{"formula": "CdZn3Se4", "sg": "P-43m", "case": "P on Se's site", "xc": "r2SCAN, against HSE06's band edges", "acceptor ionization energy ΔE_A from the valence band edge [eV]": 0.59, "deepest defect transition level, from the nearer of the VBM and CBM [eV]": 0.59}
{"formula": "Zr2ON2", "sg": "C2/m", "case": "Sc on Zr's site", "xc": "r2SCAN, against HSE06's band edges", "acceptor ionization energy ΔE_A from the valence band edge [eV]": 0.26, "deepest defect transition level, from the nearer of the VBM and CBM [eV]": 0.26}